First-principles data

| crystal | space group | theory | result |
|---|---|---|---|
| Mn3ZnGa2 | P4/mmm | r2SCAN | real part ε1 of the complex permittivity for 633 nm light 3.7; Im(ε) at 633 nm 17 |
| Na2LiNpCl8 | P2/m | r2SCAN+U | Np atomic magnetic moment μ(Np) 2.25 μ_B |
| Al4Ni15V | P4/mmm | r2SCAN | cell volume per atom 10.9 Å³/atom |
| YMgIr2Ga2 | P-3m1 | r2SCAN | cell volume per atom 17.6 Å³/atom |
| Y12Cu6Bi | Im-3 | r2SCAN | Drude plasma frequency 1.56 eV; root mean square (RMS) electron velocity on the Fermi surface 1.65 ×10⁵ m/s; resistivity–mean free path product (ρλ) 37.6 ×10⁻¹⁶ Ω m²; transport spin polarization Pt 5 % |
| NiMg14Y | Amm2 | r2SCAN | unscreened Drude plasma frequency ħω_p 4.13 eV; minimum Drude plasma frequency over polarization directions 3.15 eV; first (lowest) plasmon energy 11.09 eV; localized surface plasmon resonance quality factor −ε1/ε2 at 633 nm 1.5; solar absorptance at zero transmittance 18 %; visible transmittance T_vis at a film thickness of 10 nm 22 % |
| NH4AgCl3 | P-4m2 | r2SCAN | H quadrupolar coupling constant CQ (absolute value) 0.210 MHz; H NQR frequency ν_NQR (highest line) 0.158 MHz |
| Ca2YTe3 | Immm | r2SCAN+rVV10 | unscreened Drude plasma frequency ħω_p 3.43 eV; minimum Drude plasma frequency over polarization directions 3.06 eV; first (lowest) plasmon energy 1.45 eV; photon-energy span of the clear window above the plasmon 1.02 eV; solar absorptance at zero transmittance 68 %; visible transmittance T_vis at a film thickness of 10 nm 86 % |
| BiOSe | I4/mmm | r2SCAN | EFG Vzz (Bi) -4.65 ×10²¹ V/m²; asymmetry parameter η of the Bi EFG tensor 0.00; Bi quadrupolar coupling constant CQ (absolute value) 47.4 MHz; Bi NQR frequency ν_NQR (highest line) 7.90 MHz; EFG Vzz (O) -0.73 ×10²¹ V/m²; asymmetry parameter η of the O EFG tensor 0.00 |
| GaLaSb2 | C2221 | r2SCAN+rVV10 | imaginary part of the dielectric constant due to interband transitions at 3 eV 20; imaginary part of the dielectric constant due to interband transitions at 5 eV 9.8 |
| HfInSbO6 | P-31c | r2SCAN | mean net atomic charge of In from Bader analysis 2.06 e; mean net atomic charge of Hf from Bader analysis 2.72 e; mean net atomic charge of Sb from Bader analysis 3.06 e; mean net atomic charge of O from Bader analysis -1.31 e |
| Mg4SnBi | C2/m | r2SCAN | imaginary part of the dielectric constant due to interband transitions at 0.5 eV 21; imaginary part of the dielectric constant due to interband transitions at 0.75 eV 8.8; imaginary part of the dielectric constant due to interband transitions at 1 eV 4.2; imaginary part of the dielectric constant due to interband transitions at 1.25 eV 4.1; imaginary part of the dielectric constant due to interband transitions at 1.5 eV 5.6; imaginary part of the dielectric constant due to interband transitions at 2 eV 12 |
| PtNa2F6 | P42/mnm | r2SCAN shifted to the HSE06 gap | absorption threshold for vertical transitions at α = 1 μm⁻¹ 5.10 eV; calculated absorption onset relative to the band gap 0.17 eV; absorption threshold for vertical transitions at α = 10 μm⁻¹ 7.47 eV; linear absorption coefficient (direct transitions, 589 nm) 0.00 per μm; theoretical maximum power conversion efficiency of a 0.5 μm thick solar cell from direct absorption 0.0 % |
| Bi2SbTe3 | P-3m1 | r2SCAN+rVV10 | density of states at the Fermi level with spin-orbit coupling 0.05 per eV per atom |
| Al2TlRbBr8 | R-3 | r2SCAN+rVV10 | energy spacing of the two uppermost valence bands 0.20 eV |
| Co4LaB4 | P42/n | r2SCAN | elastic stiffness constant C16 15.7 GPa |